Formula  Symmetry  Theory  Result
C14 Laves phase SmRe2  -  r2SCAN  elastic stiffness C11 268 GPa; elastic stiffness C12 184 GPa; elastic stiffness C13 163 GPa; elastic stiffness C33 270 GPa; elastic stiffness C44 17.9 GPa
Pd7AuSe2  No. 139  r2SCAN  mean Bader basin volume V_Bader of Pd 16.7 Å3; mean Bader basin volume V_Bader of Au 17.8 Å3; mean Bader basin volume V_Bader of Se 16.6 Å3